Calculated properties

1. MgHg₂Zn₃Te₆ (space group Pmm2), at 4 GPa: HLE17 hole mass (harmonic mean over directions) 0.281 m_e
2. LuBiO4 (space group P21/c): r²SCAN+D3(BJ) hole mass (harmonic mean over directions) 3.476 m_e
3. InAlO3 (space group R3c): DFT-PBEsol hole mass (harmonic mean over directions) 2.708 m_e
4. CsNa₂BiSe₄ (space group I4̄2m): DFT (r2SCAN) (remark: doubtful) hole mass (harmonic mean over directions) 1.813 m_e